Calculated properties

## the gas-phase oxidative addition Ir(acac) + SiH2Cl2 → Ir(SiH2Cl)(acac)Cl, acac: acetylacetonate
ωB97X-D3(BJ) results
remark: a species has a lower, rearranged form; an atom bridges the metal and another atom in the product
Mayer bond order (MBO) of the newly formed Ir–Cl bond in the product: 0.82